Calculated properties

Task: estimate the HSE06 on r2SCAN geometries result for W on Si's site at the 90° Shockley partial in Si (Fd-3m) (Burgers vector 1/6⟨112⟩, line along ⟨110⟩, glide plane (111), core structure: glide set, with the double-period reconstruction, one defect per 15.4 Å of line) (remark: the same calculation in r2SCAN missed its lab check).
Answer: binding energy to the dislocation (positive = attractive) for a mid-gap Fermi level, charge state -1 at the core and 0 in the bulk 0.88 eV, segregation energy to the dislocation for charge state 0, sign chosen so that positive means attraction 0.84 eV and segregation energy to the dislocation for charge state -1, sign chosen so that positive means attraction 1.41 eV

Q: What does rev-vdW-DF2 give for the reaction Cu(hfac)(cod)* → Cu(hfac)* + cod* on Al-terminated θ-CuAl2(001) precovered with 21.9 Cu per nm² (1.83 nm² cell, cod: 1,5-cyclooctadiene, hfac: hexafluoroacetylacetonate) (remark: this method missed its lab check on clean surfaces' barriers; the barrier may be far too high, as the path may not begin at the reactant's lowest pose; counts from the reactant's rearranged layer; the top may be too high, as its layer is in a higher form than the reactant's; the layer is metastable; only an estimate, as no saddle converged; it binds differently on the clean surface)?
A: The TS energy shift, covered minus clean surface, gas-referenced is 0.68 eV.

Task: estimate the r2SCAN with half a core hole result for an O atom (neighbours Zn at 2.01 Å (which has 4 O), Zn at 2.04 Å (5 O), In at 2.16 Å (6 O), In at 2.17 Å (5 O)) in amorphous In-Zn oxide (In:Zn = 1:2) (defect-free, quenched sample 6, 1 eV broadening, energy scale calibrated to ZnO's measured peak) (remark: such values missed their lab check; a learned potential made the glass).
Answer: O K-edge absorption onset at a cross section of 0.25 Mb 531.52 eV, normalized first moment of the O K-edge XAS spectrum over 528–548 eV 538.66 eV, E_peak (O K-edge XAS, peak 1 of 3) 533.6 eV, O K-edge XAS peak position (peak 2 of 3) 537.4 eV and O K-edge photoabsorption peak location (no. 3 of 3) 539.1 eV

Task: estimate the DFT-LDA result for Ba-doped SrTiO3 perovskite (4 Ba replacing Sr per 8 f.u.) (one quasi-random cell, (111) film at 0% biaxial strain, space group Cc) (remark: not checked against measurements; for one orientation of the dopants).
Answer: strain energy referenced to the fully relaxed, stress-free cell -0.3 meV per formula unit and average biaxial stress (+ tensile, − compressive) 0.0 GPa

Task: estimate the LAK on r2SCAN geometries result for an O atom (of a hydroxyl; neighbours In at 2.11 Å (which has 5 O), In at 2.46 Å (6 O), In at 2.51 Å (5 O); H at 0.977 Å; 0.98 Å from the defect) at interstitial H (charge -1; as a hydroxyl; nearest metals In at 2.6 Å, Ga at 2.8 Å, In at 2.9 Å, Ga at 3.0 Å and In at 3.1 Å) in amorphous In-Ga-Zn-O (In:Ga:Zn = 2:3:1) (remark: such values missed their lab check; a learned potential made the glass; metals trap two of the electrons, and in HSE06 such forms are almost never as stable as charge +1; includes a lasting rearrangement of the glass; the sign means little, as η is near 1).
Answer: electric quadrupole coupling constant C_Q of the O-17 nucleus -5.36 MHz and electric field gradient asymmetry parameter 0.87

Task: estimate the HSE06 at r2SCAN's lattice result for the H_i–Si_Ge complex in rutile germanium dioxide (P42/mnm) (charge +1, Cs symmetry, local vibrational mode: the 2nd highest of 4, a bend or wag of H across its bond to O).
Answer: harmonic wavenumber 1245 cm-1

Q: What does RPBE on r2SCAN geometries give for Au migration by the vacancy mechanism in Ti2CN (I41/amd) (an ordered alloy, on Ti's site, paired with a vacancy of Ti) (remark: not checked against measurements; activation energies built on it missed their lab check)?
A: The activation energy for migration in the [010] direction is 2.93 eV, the upper bound on the 3D migration barrier is 3.22 eV and the energy of the highest solute–vacancy exchange transition state above the lowest-energy solute–vacancy pair is 1.62 eV.

Q: What does r2SCAN with HSE06 band edges + a polaron self-interaction correction give for a Bi_Zn center in Zn4SeS3 (P-43m) (atomically ordered alloy) (remark: such peaks were too low in GaN)?
A: The luminescence band maximum for radiative capture of a hole by the defect with charge 0 is 1.51 eV.

Q: What does r²SCAN give for an O atom (bonded to 3 Ga; 2.99 Å from the defect) at an O vacancy (charge 0; the missing O was bonded to 2 Ga and 1 Zn; nearest metals Ga at 1.5 Å, Ga at 1.6 Å, Zn at 2.4 Å, Zn at 3.1 Å and Ga at 3.2 Å) in a-Ga-Zn-O (cation ratio Ga:Zn = 2:1) (remark: not checked against measurements; a learned potential made the glass; with the core hole its sign may differ)?
A: The initial-state ΔBE(O 1s) vs. the O mean in the defect-free film is 1.01 eV and the initial-state O 1s core-level binding energy shift relative to the same atom in the defect-free structure is 0.11 eV.

Q: What does r²SCAN give for Nb on Hf's site next to interstitial F in monoclinic HfO2 (P21/c) (charge 0)?
A: The Bader atomic charge at a single O site (distance to defect centre: 1.1 Å) is -1.19 e, the Bader atomic charge at a single O site (distance to defect centre: 2.0 Å) is -1.34 e, the Bader atomic charge at a single Hf site (distance to defect centre: 2.2 Å) is 2.67 e, the Bader atomic charge at a single O site (distance to defect centre: 2.2 Å) is -1.24 e, the average net Bader charge of 2 oxygen atoms at a distance of 2.6 Å from the defect centre is -1.29 e and the Bader atomic charge at a single Hf site (distance to defect centre: 2.6 Å) is 2.68 e.

Task: estimate the HSE result for the O_i–Sc_Si complex in 4H-silicon carbide (4H, charge +1, spin 1, on the quasi-cubic Si site, C1 symmetry) (remark: such values missed their lab check; the ground state is unsure; not corrected for spin contamination; D's sign means little).
Answer: DSS 1449 MHz and absolute value of the rhombic ZFS parameter E (spin-spin part) 442 MHz

Task: estimate the r2SCAN with HSE06 band edges result for a P_Ga center in Ga7AlAs8 (F-43m) (alloy with ordered site occupancy, 4a crystallographic site with 4 adjacent arsenic atoms, 2.46 Å away on average) (remark: spin-orbit coupling matters here, and is left out).
Answer: (+/2+) double donor level above the valence band 0.60 eV, (+/2+) double donor level below the conduction band 0.89 eV, (0/+) donor level above the valence band 0.97 eV and (0/+) donor level below the conduction band 0.52 eV

Q: What does a mean-field microkinetic model on RPBE//rev-vdW-DF2 (worse than guessing on published processes) give for thermal ALD of Pt on Pt(111) from Pt(CH3)3Cp, then O2, then NH3 (doses: 10 Pa for 2 s then 100 Pa for 10 s then 100 Pa for 10 s, with 5 s purges) (remark: this model missed its lab check; the precursor already loosens a ligand as it lands; the model has no sink for the precursor's carbon, so any that stays limits growth; etching; that may be false, as this functional puts deposition too far uphill; etching may be this functional's error)?
A: The net Pt GPC at 400 °C is -0.20 atoms/nm².

Q: What does HSE06 on r2SCAN geometries give for an O atom (bonded to 4 In; 3.65 Å from the defect) at an O vacancy holding one H (charge +1; as H on metal; the missing O was bonded to 1 In and 2 Zn; nearest metals Zn at 1.9 Å, In at 1.9 Å, Zn at 2.4 Å, In at 3.4 Å and In at 3.5 Å) in a-In-Zn-O (cation ratio In:Zn = 2:1) (remark: such values missed their lab check; a learned potential made the glass)?
A: The electric quadrupole coupling constant C_Q of the O-17 nucleus is 2.43 MHz.

Task: estimate the r2SCAN+rVV10 result for a Si atom (in Cl5H5HfN3Si2; bonded to 3 Cl and Si) of the adsorbed product of the step Hf-N-H* + Si2Cl6 → Hf-N-Si(SiCl3)Cl2* + HCl (earlier: HfCl4 binds at N-H and loses Cl as HCl, then NH3 replaces the grafted group's Cl with NH2, releasing HCl (three times); SiCl3 = trichlorosilyl) on NH2- and NH-covered beta-phase Si3N4(0001) (6.0 and 6.0 per nm², respectively) (coverage 0.67 × 10¹⁴ cm⁻²) (remark: the product may have lower forms).
Answer: minimum Si–Cl bond length 2.04 Å, largest bonded Si–Cl distance 2.15 Å, length of the Si–Si bond 2.37 Å and height h above the top non-H atom of the adsorbate-free slab 3.3 Å

Q: What does HISS give for a Ta_Al center in 2H-aluminum nitride (total magnetic moment 0 μB for q = +2 and 1 μB for q = +1) (remark: this method missed its lab check)?
A: The (+/2+) double donor level above the valence band is 3.74 eV and the (+/2+) double donor level below the conduction band is 2.88 eV.

Task: estimate the r²SCAN result for an O atom (neighbours Ga at 1.86 Å (which has 5 O), Ga at 1.88 Å (5 O), Zn at 1.94 Å (4 O), Zn at 2.45 Å (4 O); 2.51 Å from the defect) at interstitial H (charge -1; as H on metal; nearest metals Zn at 1.7 Å, Ga at 1.8 Å, Zn at 3.1 Å, Zn at 3.2 Å and Ga at 3.2 Å) in a-Ga-Zn-O (cation ratio Ga:Zn = 1:1) (remark: not checked against measurements; a learned potential made the glass; usually not the lowest form at this charge; without the cell's charged background, about 0.2 eV higher per unit of positive charge; with the core hole its sign may differ).
Answer: initial-state ΔBE(O 1s) vs. the O mean in the defect-free film -0.84 eV and initial-state O 1s core-level binding energy shift relative to the same atom in the defect-free structure -0.84 eV

Task: estimate the r2SCAN+rVV10 result for isolated Zr atom on a suspended pristine GaSe monolayer (as adsorbed, periodic sheet model with 64 atoms).
Answer: HOMO energy referenced to vacuum at the atom-bearing face -5.78 eV and lowest unoccupied molecular orbital (LUMO) energy with respect to the vacuum on the atom's side of the sheet -4.19 eV

Q: What does ωB97M-V/SMD//B3LYP-D4 with no outer waters give for the aqueous equilibrium [CeF3(H2O)4] + F⁻ ⇌ [CeF4(H2O)3]⁻ + H2O (remark: this method missed its lab check; the method's mean absolute error on like measurements is 9.3 log units)?
A: The log10 of the complex formation constant at 25 °C is 9.9 and the standard Gibbs free energy change for the reaction at 25 °C is -56.7 kJ/mol.

Task: estimate the r²SCAN result for an O atom (bonded to 3 In and 1 Zn; 3.73 Å from the defect) at interstitial H (charge -1; as a hydroxyl; nearest metals In at 2.5 Å, In at 2.7 Å, In at 2.8 Å, In at 2.8 Å and In at 3.1 Å) in a-In-Zn-O (cation ratio In:Zn = 1:1) (remark: such values missed their lab check; a learned potential made the glass; it may ionize in a larger cell; metals trap two of the electrons, and in HSE06 such forms are almost never as stable as charge +1).
Answer: electric quadrupole coupling constant C_Q of the O-17 nucleus 2.45 MHz and electric field gradient asymmetry parameter 0.50

Task: estimate the ωB97X-D3(BJ) result for the bimolecular gas-phase abstraction step H + Al(C2H5)3 → Al(C2H4)(C2H5)2 + H2.
Answer: entropy change of the reaction at 298 K and 1 bar 11.0 J/(mol K) and reaction zero-point energy change ΔE_ZPE -5.5 kJ/mol

Q: What does binary-encounter-Bethe (BEB) theory on G0W0 levels//ωB97X-D3(BJ) give for gaseous TaCl4(NiPr2) (name: tetrachloro(diisopropylamido)tantalum) (remark: not checked against measurements)?
A: The Maxwellian-averaged ionization rate coefficient at an electron temperature of 2 eV is 7.6e-16 m³/s, the Maxwellian-averaged ionization rate coefficient at an electron temperature of 3 eV is 6.9e-15 m³/s, the Maxwellian-averaged ionization rate coefficient at an electron temperature of 5 eV is 4.9e-14 m³/s and the Maxwellian-averaged ionization rate coefficient at an electron temperature of 10 eV is 2.6e-13 m³/s.

Task: estimate the harmonic transition-state theory on r2SCAN+rVV10//rev-vdW-DF2 result for the elementary step CH3CH2OH* ⟶ CH3CHOH* + H* on a Rh(111) surface precovered with hexafluoroacetylacetonate at 1.3 nm⁻² (1.57 nm² cell, hfac: hexafluoroacetylacetonate) (remark: the same calculation in rev-vdW-DF2 missed its lab check on clean surfaces' barriers; any barrier to entering the layer is left out; the slab's lower magnetic state isn't used).
Answer: base-10 logarithm of the reaction probability per incident gas molecule at 300 °C, if not blocked by the layer 0.0

Q: What does HSE06 at r2SCAN's lattice give for Ge on Ga's site next to P on N's site in wurtzite GaN (P63mc) (charge +1, Cs symmetry, local vibrational mode: the 3rd highest of 3, in a phonon gap) (remark: its lab check passed, but had no case like this)?
A: The harmonic wavenumber is 466 cm-1.

Q: What does rev-vdW-DF2//r2SCAN+rVV10 give for the etch step *TiBr + HBr(g) → *TiBr-Br + H (on 1 O) (HBr splitting its H-Br bond; once the site has reacted with 1 HBr) on tetragonal SrTiO3(001) (clean, TiO2-terminated) (cell area 1.21 nm²) (remark: not checked against measurements; other bonds change too)?
A: The reaction energy from the separated reactants to the product is -1.54 eV.

Task: estimate the HSE result for interstitial carbon close to the interface of Al2O3 with the (0001) face of 4H-SiC (C-face (000-1) 4H-SiC/a-Al2O3 interface 2, 0.6 Å on the Al2O3 side, bonded to 1 C + 1 O in the +2 state and to 1 Al + 1 C + 1 O in the -4 state) (remark: one site in one model).
Answer: total spin magnetic moment (q = -3) 1 Bohr magnetons, closest-neighbor bond length of the C atom, to O, charge state -3 1.283 Å, IAO charge of the C atom, charge state -3 0.10 e and Hirshfeld spin population of the most spin-polarized atom, C, charge state -3 0.51 Bohr magnetons

Task: estimate the DD-RSH-CAM result for a Ge_As center in Al4Sb3As (P-43m) (atomically ordered alloy) (remark: this method missed its lab check).
Answer: most positive stable charge state 0.00 e and minimum stable charge state -1 e

Q: What does harmonic transition-state theory on optB88-vdW//rev-vdW-DF2 give for the reaction Ti(CH3CH(CH2)O)(CH3CH(CH3)O)* → Ti(CH3CH(CH3)O)* + CH3CH(CH2)O* on Si/Ti-terminated Ti5Si3(0001) (remark: the same calculation in rev-vdW-DF2 missed its lab check on barriers; the program warned about an electronic state)?
A: The log10 of the forward rate constant in s⁻¹ at 200 °C is -3.7, the log10 of the forward rate constant in s⁻¹ at 300 °C is -0.7, the log10 of the forward rate constant in s⁻¹ at 400 °C is 1.4 and the log10 of the backward rate constant in site⁻¹ s⁻¹ at 300 °C and unit coverages is 3.5.

Task: estimate the GGA-PBEsol result for the band of the O-H stretch of hydrogen-bonded OH bonded to Si (the lower in wavenumber of 2 such; 2 modes per cell) at the reacting site after the step O-H* + Si(nPr)(OMe)3 → O-Si(OMe)3* + C3H8 on amorphous SiO2 with 4.1 OH per nm² (1.5 nm² cell) (remark: not checked against measurements; one small patch, and a learned potential made the glass; the product may have lower forms; rough, from few k-points).
Answer: in-plane IR intensity per cell (x + y) 4800 km/mol

Q: What does r2SCAN+rVV10 give for the reaction Si-Si + H2 → Si-H + H-Si of one molecule with one Si-Si bond in Si-rich a-SiN:H with 13 at.% H (Si52N56H16 model) (at one 2.43 Å bond picked as typical, with the attacked Si bonded to 1 H, 2 N and 1 Si, and the leaving Si to 3 N and 1 Si at angles of 91°, 98° and 145° to the bond, in the product) (remark: the glass is a bond-switching model)?
A: The net Bader charge of the silicon atom under attack is 2.87 e, the Bader charge of the leaving silicon is 2.98 e, the AIM charge on the attacking hydrogen atom from the reactant molecule is -0.65 e and the q_Bader(transferred H) is -0.67 e.

Task: estimate the G0W0@ωB97X-D3(BJ)//ωB97X-D3(BJ) result for gaseous Al(CF3) (name: (trifluoromethyl)aluminium).
Answer: negative of the energy of occupied level 1 relative to vacuum, counted from the highest, degenerate levels grouped 9.2 eV

Task: estimate the r2SCAN molecular dynamics result for the recoil ejection of H from the surface of hydrogen-terminated germanium (100) in the 2×1 reconstruction (one H at each end of every dimer) (θ = 25° from the outward normal, φ random over open azimuths, highest atom H bound to the surface by 1 H-Ge bond, ER = 3.262 eV, 1.28 nm² cell, T = 0 K, one trajectory).
Answer: maximum restoring force on the H atom 2.49 eV/Å, H height change z − z0 at the peak restoring force 0.48 Å, ejection angle from the surface normal as the H clears the surface 35 degrees, parallel kinetic energy E∥ of H on clearing the surface 0.06 eV, total kinetic energy of the slab atoms at the moment the H comes clear 0.02 eV and largest slab-atom displacement at the moment the ejected H comes clear 0.03 Å